Calculated properties

| compound | case | method | remark | Bader effective charge of the reacting N atom at the reaction's saddle point [e] | Bader effective charge of the reacting Si atom at the reaction's saddle point [e] | Bader effective charge of the reacting O atom at the reaction's saddle point [e] | Bader effective charge of the reacting H atom at the reaction's saddle point [e] |
|---|---|---|---|---|---|---|---|
| SiO2(101) surface in the α-cristobalite phase with a silanol number of 4.9 OH/nm² (single silanols) | etch step (*NH)SiF2(CH3) + H2O(g) → *NH2 + SiF2(CH3)(OH)(g) (H2O breaking the last Si-N back bond), A_cell = 1.63 nm² | r2SCAN+rVV10 | charges from the smooth valence density | -1.89 | 3.11 | -1.35 | 0.58 |